1. monoclinic BaBi$_{2}$B$_{4}$O$_{10}$ (P2$_{1}$/c), vanadium substitutional on Bi, 4e site (0.27, 0.65, 0.63): r²SCAN with HSE06 band edges unpaired electron count at charge +2 0.00, unpaired electron count at charge +1 1, unpaired electron count at charge 0 2, unpaired electron count at charge -1 3, unpaired electron count at charge -3 3, unpaired electron count at charge -4 4
2. cubic Y$_{3}$Au$_{3}$Sb$_{4}$ (I$\bar{4}$3d), Au on the Y site: r²SCAN with HSE06 band edges (remark: further charges may be stable) unpaired electron count at charge 0 0.00, unpaired electron count at charge -1 1, unpaired electron count at charge -2 0.00